DFT results

Formula & Symmetry & Case & Method & Formation energy [eV/atom] \\
\hline
K3Cl7 & C2/m & - & DFT (r2SCAN) & -1.39 \\
Ag1 Cr1 F5 & C2/c, #15 & - & DFT (r2SCAN) & -2.31 \\
Bi4 Gd4 Pt3 & P$\bar{4}$3m, #215 & - & DFT (r2SCAN) & -1.07 \\
Cl1 F5 Pb1 Sn2 & Cm, #8 & - & r²SCAN+rVV10 & -2.31 \\
Co6 Gd1 Lu2 & P$\bar{1}$, #2 & - & DFT (r2SCAN) & -0.16 \\
I1 O6 Rb1 Sn1 & P6$_{3}$22, #182 & - & r²SCAN+rVV10 & -1.20 \\
Be11 Ni6 Sc2 & R$\bar{3}$m, #166 & no spin & DFT (r2SCAN) & -0.33 \\
VMoOsB6 & P3m1 & no spin & DFT (r2SCAN) & -0.46 \\
B3 Rh4 Ru3 & P6$_{3}$mc, #186 & - & DFT (r2SCAN) & -0.18 \\
ZrTiNi6 & P63/mmc & - & DFT (r2SCAN) & -0.44 \\
Mn4Co2Ga2B & I4/mmm & - & DFT (r2SCAN) & -0.20 \\
cubic Ba$_{3}$AsI$_{3}$ & - & - & DFT (r2SCAN) & -1.84 \\